Calculated properties

diamond-cubic Ge, In-vacancy complex (InGe–VGe), at the measured lattice, charge -2, spin 1/2, about C2h symmetry, nucleus: Ge with 4 Ge at 2.44 to 2.46 Å, 2.46 Å from the atom with the most spin, mean of 4 alike | r²SCAN on HSE06 geometries (remark: probably depends on the cell's size; sensitive to the k-mesh; rough, as it's sensitive to the k-mesh; the isotropic part lacks core polarization) | ⁷³Ge Fermi contact hyperfine interaction: -2.66 MHz | anisotropic ⁷³Ge hyperfine coupling constant b (A∥ = a + 2b): -1.39 MHz
wurtzite BeO (P6$_{3}$mc, no. 186), B-H pair (B$_{Be}$–H$_{i}$), charge -2, atom: B with 1 H at 1.13 Å, 2 O at 1.58 to 1.59 Å and 2 Be at 1.85 to 1.92 Å, part of the defect | PBEsol ΔSCF on r²SCAN geometries (remark: such values missed their lab check, which had only other elements) | B 1s core-level binding energy shift relative to substitutional B on the Be site in charge state +1: -7.22 eV
α-GeSe (Pnma, no. 62), Nb substituting for Ge (NbGe) | r²SCAN+rVV10 with HSE06 band edges (remark: a charge may not be stable) | q$_{max}$ (stable charge states): 2 e | q$_{min}$ (lowest stable charge state): -2 e
reaction TiCp2* + H* → Ti(Cp)* + CpH* on Si/Ti-terminated Ti5Si3(0001) | optB88-vdW//rev-vdW-DF2 (remark: the same calculation in rev-vdW-DF2 missed its lab check; the program warned about an electronic state; the saddle is only one stage's, and another may be higher; a much lower path may exist; DFT didn't follow the whole path) | barrier height from the separately adsorbed reactants: 2.20 eV
F diffusion in bulk W | r2SCAN (remark: this method missed its lab check) | diffusion activation energy Q, including any defect formation: 0.96 eV
Si(111) surface with each topmost Si atom bonded to one Br atom, etch step (*Si)3SiBr + H2O(g) + H2O(g) → (*Si)3Si(OH) + HBr(g) + H2O(g) (H2O replacing Br, with a second H2O as the proton's relay), 1.15 nm² cell | transition-state theory on HSE06-D3(BJ)//r²SCAN+rVV10 with a ωB97M-V cluster correction (remark: r2SCAN+rVV10 missed its lab check on barriers) | log₁₀ of the surface reaction rate constant k (s⁻¹) from the adsorbed state at 25 °C: -19.5 | log₁₀ of the surface reaction rate constant k (s⁻¹) from the adsorbed state at 250 °C: -8.0 | log₁₀ of the surface reaction rate constant k (s⁻¹) from the adsorbed state at 600 °C: -2.1
amorphous 3:2:1 indium-gallium-zinc oxide, Ga atom (neighbours O at 1.87, 1.87 and 1.95 Å; H at 1.61 and 2.00 Å; nearest metal Zn at 3.17 Å; 1.61 Å from the defect) at an O vacancy holding two H (charge 0; as two H on metals; the missing O was bonded to 1 In, 1 Ga and 1 Zn; nearest metals Ga at 1.8 Å, Zn at 1.9 Å, In at 2.2 Å, Ga at 3.2 Å and Ga at 3.5 Å) | r2SCAN (remark: such values missed their lab check; a learned potential made the glass) | ⁷¹Ga C_Q: -17.5 MHz | EFG tensor asymmetry: 0.30
near-interfacial H_i defect in the a-SiO$_{2}$/single-layer MoS$_{2}$ heterostructure, 0.4 Å into the monolayer MoS2 from interface 2, bonded to 1 O at charge +1, bonded to 1 S at charge -1 | r²SCAN+rVV10 (remark: one site in one model; one charge is only metastable; the same calculation in HSE06 missed its lab check) | thermodynamic charge transition level ε(+1/0) relative to the valence band maximum of monolayer MoS$_{2}$: 1.80 eV
β-Si$_{3}$N$_{4}$(10$\bar{1}$0) surface with 4.5 NH$_{2}$ groups and 4.5 NH groups per nm², etch step (*N)3Si(NH2) + HCl(g) → (*N)3SiCl + NH3(g) (HCl replacing NH2), 1.32 nm² cell | r²SCAN+rVV10 (remark: not checked against measurements) | energy of the separated products relative to the separated reactants: -0.29 eV | ΔE$_{rxn}$ from isolated reactants to adsorbed products (before desorption): -0.70 eV | E$_{des}$ of the gaseous product: 0.41 eV
amorphous 1:3:2 indium-gallium-zinc oxide, O atom (bonded to 2 In and 1 Ga; 2.71 Å from the defect) at an O vacancy holding one H (charge +1; as H on metal; the missing O was bonded to 2 Ga and 1 Zn; nearest metals Ga at 1.8 Å, Ga at 1.9 Å, Zn at 2.2 Å, Ga at 2.9 Å and Zn at 3.4 Å) | HSE06 on r²SCAN geometries (remark: such values missed their lab check; a learned potential made the glass; the sign means little, as η is near 1) | NQCC C_Q for ¹⁷O: 4.03 MHz
Mo (Im$\bar{3}$m, no. 229), cleavage along a (100) plane doped with Se at Mo sites, 2.52 Se per nm² or 1 per 4 primitive cells of the plane, neutral cell, cut between atomic planes 1.58 Å apart | r2SCAN (remark: r2SCAN probably overstates the clean faces' magnetism) | rigid decohesion energy at an opening of 2.2 Å: 5.226 J/m² | decohesion energy for complete rigid separation: 6.210 J/m²
BAs (space group F-43m) doped with 5.7×10²⁰ cm⁻³ Si occupying 1.56% of the As sublattice, periodic array of neutral dopants, at the undoped r2SCAN lattice, no spin-orbit coupling | r2SCAN (remark: the same calculation in HSE06 missed its lab check) | optical (conductivity) effective mass of holes: 0.334 m0 | bare plasma frequency ω$_{p}$: 1.54 eV
amorphous In-Ga-Zn oxide (In:Ga:Zn = 1:1:2), O atom (bonded to 2 In and 2 Zn; 3.78 Å from the defect) at interstitial H (charge -1; as a hydroxyl; nearest metals Zn at 2.5 Å, Zn at 2.5 Å, Zn at 2.7 Å, Ga at 2.8 Å and In at 3.1 Å) | r2SCAN (remark: not checked against measurements; a learned potential made the glass; it may ionize in a larger cell; metals trap two of the electrons, and in HSE06 such forms are almost never as stable as charge +1; includes a lasting rearrangement of the glass; without the cell's charged background, about 0.2 eV higher per unit of positive charge; with the core hole its sign may differ) | initial-state O 1s binding energy relative to the average for oxygen in the defect-free film: -0.15 eV | O 1s binding energy shift in the initial-state approximation, relative to the same atom without the defect: -0.19 eV
a-SiBCN containing 8 at.% H (Si$_{28}$B$_{24}$N$_{54}$C$_{8}$H$_{10}$ cell), reaction B-C + HBr → B-Br + H-C of one molecule with one B-C bond, at one 1.57 Å bond picked as typical, with the attacked B bonded to 2 N and 1 C, and the leaving C to 2 B and 2 Si at angles of 108°, 113° and 114° to the bond | r²SCAN+rVV10 (remark: the glass is a bond-switching model; this glass's gap and easiest reactions may be those of defects) | ΔE$_{ZPE}$ (free gas + empty glass → pre-reactive complex): 0.08 eV | zero-point energy correction to the reaction energy (relative to the free gas and the empty glass): 0.18 eV
hydrogen interstitial defect in a-In-Si-O, In/Si = 5/1 | DD-PBE0 (remark: a learned potential made the glass; leaves out levels buried in the valence band) | standard deviation over sites of the occupied Kohn-Sham level of H, charge -1: 0.24 eV
monoclinic ZrO$_{2}$ (P2$_{1}$/c, no. 14), Nb-Y pair (NbZr–YZr), charge -1, spin 1/2, about C1 symmetry, nucleus: Y with 7 O at 2.18 to 2.37 Å, part of the defect, 3.33 Å from the atom with the most spin | r²SCAN on HSE06 geometries | Voronoi spin population of the atom: 0.000 electrons
amorphous 1:4:1 indium-gallium-zinc oxide, O atom (bonded to 2 Ga and 1 Zn; 2.78 Å from the defect) at an O vacancy (charge +2; the missing O was bonded to 3 Ga; nearest metals Ga at 2.4 Å, Ga at 2.7 Å, Ga at 2.9 Å, Ga at 3.3 Å and Ga at 3.5 Å) | r2SCAN (remark: such values missed their lab check; a learned potential made the glass; the sign means little, as η is near 1) | NQCC C_Q for ¹⁷O: 4.13 MHz | EFG tensor asymmetry: 0.92
amorphous In-Ga-Zn oxide (In:Ga:Zn = 2:1:2), O atom (bonded to 2 In and 2 Zn; 3.92 Å from the defect) at interstitial H (charge +1; as a hydroxyl; nearest metals Zn at 2.5 Å, In at 2.6 Å, In at 2.7 Å, Zn at 2.9 Å and In at 3.1 Å) | r2SCAN (remark: not checked against measurements; a learned potential made the glass; without the cell's charged background, about 0.2 eV higher per unit of positive charge; with the core hole its sign may differ) | initial-state O 1s binding energy relative to the average for oxygen in the defect-free film: 0.34 eV | O 1s binding energy shift in the initial-state approximation, relative to the same atom without the defect: 0.06 eV
LaCl$_{3}$ (bulk) (P63/m), etch reaction LaCl3(s) + 2 H2(g) → LaH2Cl(g) + 2 HCl(g) | HSE06-D3(BJ)//r²SCAN+rVV10 (remark: only r2SCAN+rVV10 has a lab check's verdict) | overall ΔE per removed atom: 8.42 eV
interstitial-type H defect near the interface of a monoclinic ZrO$_{2}$(001) layer on non-crystalline SiO$_{2}$, 0.7 Å into the amorphous SiO2 from interface 1, bonded to 1 O at charge +1, bonded to 1 Si at charge -1, Fermi level at the VBM of monoclinic ZrO2, against H2 molecules | HSE06 (remark: one site in one model; not checked against measurements) | formation energy, charge state 0: 2.41 eV | formation energy, charge state -1: 4.59 eV
Si$_{2}$N$_{2}$O with an amorphous structure, reaction Si-O + CH3OH → Si-OCH3 + H-O of one molecule with one Si-O bond, at one 1.64 Å bond picked as typical, with the attacked Si bonded to 1 O and 3 N, and the leaving O to 2 Si at an angle of 114° to the bond | transition-state theory on r²SCAN+rVV10 (remark: not checked against measurements; a learned potential made the glass; other bonds change too; may be several orders of magnitude too high; includes the molecule's move from another atom, where it may react more easily; the attacked bond doesn't fully break; a higher saddle may lie on the way; no tunnelling or back reaction) | log10 of the rate constant in s⁻¹ from the pre-reaction complex at 25 °C: -15.2
free-standing α-PbO$_{2}$-type (Pbcn) SnO$_{2}$(100) slab with 3 cation layers, indexed on a 4.7 × 5.7 × 5.2 Å cell, bare | r²SCAN+rVV10 (remark: not checked against measurements) | ECN of cation layer 1 from each surface, averaged over the two sides: 4.9 | ECN of cation layer 2 from each surface, averaged over the two sides: 6.0
zinc-blende GaAs (F-43m), O on As's site next to interstitial H, net spin 1 μB at charge +1 and 0 μB at charge 0, in a metastable form at charge 0 | HSE06 + one-dimensional multiphonon theory (remark: one charge is never the lowest (negative U); it has rearranged away from the named sites; one vibration describes it poorly; other routes probably dominate; such values missed their lab check badly, and real capture can be far faster) | direct multiphonon-emission cross section for conduction-band electron capture at 300 K, q = +1: 3.5e-17 cm² | direct multiphonon-emission cross section for conduction-band electron capture at 150 K, q = +1: 4.7e-18 cm² | direct multiphonon-emission cross section for conduction-band electron capture at 450 K, q = +1: 1.3e-16 cm² | direct multiphonon rate coefficient for electron capture at T = 300 K into the defect with initial charge q = +1: 1.7e-09 cm³/s | E$_{a}$ of the electron capture cross section around 300 K, defect initially in charge state +1: 0.08 eV
reaction Ir(C2H4)2(acac)* → Ir(C2H4)(acac)* + C2H4* on Ir(211) precovered with 7.7 NH per nm², 1.82 nm² cell, acac: acetylacetonate | RPBE//rev-vdW-DF2 (remark: the barrier may be far too high, as the path may not begin at the reactant's lowest pose; it binds differently on the clean surface; the clean surface's value is doubtful) | E$_{TS}$(covered) − E$_{TS}$(clean), both relative to the gas phase: 1.66 eV
periclase (MgO), Cu substituting for Mg (CuMg), charge 0, spin 1/2, about D4h symmetry, nucleus: Mg with 6 O at 2.09 to 2.17 Å, 4.2 Å from the atom with the most spin, mean of 2 alike | HSE06 (remark: the isotropic part lacks core polarization) | A$_{iso}$(²⁵Mg): -1.37 MHz | b(²⁵Mg) = (A∥ − a)/2: -0.25 MHz
AlN (aluminum nitride) (P6$_{3}$mc, no. 186), substitutional Ca on the Al site at a mixed-type threading dislocation with b = a + c, Burgers vector 1/3⟨11-23⟩, line along [0001], glide plane (1-100), lowest core structure found, one defect per 10.0 Å of line | r2SCAN | shortest interatomic distance to Ca at the core in charge state -1: 2.30 Å | Löwdin charge on Ca at the dislocation core in charge state -1: 1.82 e | distance from the dislocation core center to the most stable site, q = -1: 3.6 Å | ΔV/V (Voronoi) of its most favorable site in the clean core (q = -1): 15.1 %
low quartz (SiO$_{2}$), Ga-Sn pair (GaSi–SnSi), charge 0, spin 1/2, about C1 symmetry, nucleus: O with 1 Ga at 1.98 Å and 1 Sn at 2.00 Å, with the most spin | HSE06 | ¹⁷O HFC principal value A$_{ii}$ (lowest in magnitude): 87.0 MHz | intermediate-magnitude principal value of the ¹⁷O hyperfine tensor: 91.5 MHz | largest-magnitude principal value of the ¹⁷O hyperfine tensor: -305 MHz | core contribution to the ¹⁷O Fermi contact term: 113 MHz
aqueous H⁺ dissociation ([Cd(C$_{4}$H$_{4}$O$_{6}$)(H$_{2}$O)$_{5}$] = [Cd(C$_{4}$H$_{4}$O$_{6}$)(OH)(H$_{2}$O)$_{2}$]⁻ + 2 H$_{2}$O + H⁺), ligand, in any protonation state: L-tartrate | ωB97M-V/C-PCM//B3LYP-D4 with no outer waters and a literature proton hydration energy (remark: the same calculation in ωB97M-V/SMD missed its lab check) | pKa value at 25 °C: 9.5
perovskite (SrTiO$_{3}$)_8 containing 2 Sr-site Ba and 2 Ti-site Hf, one quasi-random cell, stress-free, space group Cc, pseudocubic axes a ≤ b ≤ c | LDA (remark: not checked against measurements; omits the quantum motion that keeps real SrTiO3 non-polar; includes local shifts around the defects) | mean Ti polar displacement ⟨u$_{a}$⟩: 0.051 Å | b component of the average Ti polar displacement: 0.051 Å | mean polar displacement Δ_Ti along c: 0.109 Å
LiNbO3-type TaLiO$_{3}$, Ba substituting for Ta (BaTa), with the pure elements as reservoirs | HSE06 (remark: a hybrid suits this metal reservoir poorly; not checked against measurements) | formation energy (E$_{F}$ = E$_{g}$/2): 7.57 eV | equilibrium charge state for a mid-gap Fermi level: -3 e | formation energy in the +3 charge state with the Fermi level at the valence band maximum: 4.63 eV | formation energy in the +1 charge state with the Fermi level at the valence band maximum: 7.84 eV | formation energy in the -1 charge state with the Fermi level at the valence band maximum: 11.21 eV | formation energy in the -3 charge state with the Fermi level at the valence band maximum: 15.71 eV
gaseous ZnCl2(py), name: dichloro(pyridine)zinc | binary-encounter-Bethe (BEB) theory on Hartree-Fock orbitals with an ωB97M-V threshold (remark: not checked against measurements) | total ionization cross section at an incident electron energy of 12 eV: 0.685 Å² | total ionization cross section at an incident electron energy of 15 eV: 3.14 Å²
Cu (Fm$\bar{3}$m, no. 225), cleavage along a (100) plane doped with Y at Cu sites, 3.92 Y per nm² or 1 per 4 primitive cells of the plane, neutral cell, cut between atomic planes 1.79 Å apart, with Y in the crystal before cleaving | r2SCAN (remark: estimated from the stress that remains) | length increase ΔL perpendicular to the sheet: 0.50 Å